Computed values

We ran r²SCAN on CaNiN2 [Pccm] and found that its V/N is 18.1 A^3/atom. We ran rev-vdW-DF2 on HfTe4 [Ibam] and found that its V/N is 33.1 A^3/atom. We ran r2SCAN+rVV10 on BiSnCl5 [P2_1] and found that its V/N is 26.2 A^3/atom. We ran r2SCAN+U on CrTiO4 [I4_1/a] and found that its V/N is 10.0 A^3/atom. We ran r²SCAN on SrCuIn5 [I4mm] (no spin) and found that its V/N is 25.7 A^3/atom. We ran r²SCAN on BaMoS3 [P321] and found that its V/N is 28.0 A^3/atom. We ran r²SCAN on PdHf2O6 [P-31c] and found that its V/N is 11.8 A^3/atom. We ran r²SCAN on Ca4HfAs4 [Cc] and found that its V/N is 26.6 A^3/atom. We ran r²SCAN on Ni3Pd2Cu [P4/mmm] and found that its V/N is 12.2 A^3/atom. When CuZnNiO3 [Cmcm] is calculated with r2SCAN+U, the V/N is 9.5 A^3/atom. When BeSiO3 [R-3] is calculated with r²SCAN, the V/N is 8.0 A^3/atom. When Au2Ga2SiO4 [P-3m1] is calculated with r²SCAN, the V/N is 12.8 A^3/atom.